Calculated properties

crystal & symmetry & theory & remark & result \\
\hline
tetragonal Sr2ZrNbO6 & No. 123 & DFT (LDA) & doubtful: it includes the strain energy of another functional's geometry & formation energy -3.54 eV per atom \\
tetragonal LaCrO2S & No. 123 & PET-OMat-S (machine-learned potential) & not the ground state & shear modulus (Hill average) 68.31 GPa; Young's modulus (Hill average) 174.2 GPa; elastic constant C11 265.7 GPa; elastic constant C12 131.4 GPa; elastic constant C13 27.34 GPa; elastic constant C33 269.4 GPa \\